Calculated properties

When the reaction Si-CH3 + NH3 → Si-NH2 + CH4 of one molecule with one Si-CH3 bond in a-SiCN:H with 39 at.% H (modeled as Si36N22C28H54) (one bond chosen for a low TS, 1.87 Å long, coordination 2 N + 2 C at the attacked Si and 3 H + 1 Si at the leaving C, angles to the bond at that C 109°, 110°, 114°) is calculated with transition-state theory on r2SCAN+rVV10 (remark: not checked against measurements; the glass is a bond-switching model; no tunnelling or back reaction), the log10 prefactor (s⁻¹, incl. ZPE term, 25 °C) is 13.6, the log10 of the reaction rate constant k in s⁻¹ at 400 °C, starting from the molecular precursor state beside the bond is -1.0, the log10 of the number of reactions per bond per second at 400 °C when equilibrated with the gas at 1 bar is -5.8, the log10 prefactor (s⁻¹, incl. ZPE term, 400 °C) is 12.5, the log10 of the reaction rate constant k in s⁻¹ at 900 °C, starting from the molecular precursor state beside the bond is 4.4 and the log10 of the number of reactions per bond per second at 900 °C when equilibrated with the gas at 1 bar is -0.8.
When the reaction Si-O + H2O → Si-OH + H-O of one molecule with one Si-O bond in porous organosilicate glass (SiCOH) with two methyl groups to three Si (modelled as Si27C18O45H54) (at one 1.61 Å bond picked for a low transition state, with the attacked Si bonded to 4 O, and the leaving O to 2 Si at an angle of 148° to the bond) is calculated with transition-state theory on r2SCAN+rVV10 (remark: not checked against measurements; the glass is a bond-switching model; no tunnelling or back reaction), the log10 prefactor (s⁻¹, incl. ZPE term, 25 °C) is 13.2, the log10 of the reaction rate constant k in s⁻¹ at 400 °C, starting from the molecular precursor state beside the bond is 2.1, the log10 of the number of reactions per bond per second at 400 °C when equilibrated with the gas at 1 bar is -2.0, the log10 prefactor (s⁻¹, incl. ZPE term, 400 °C) is 12.1, the log10 of the reaction rate constant k in s⁻¹ at 900 °C, starting from the molecular precursor state beside the bond is 6.1 and the log10 of the number of reactions per bond per second at 900 °C when equilibrated with the gas at 1 bar is 1.1.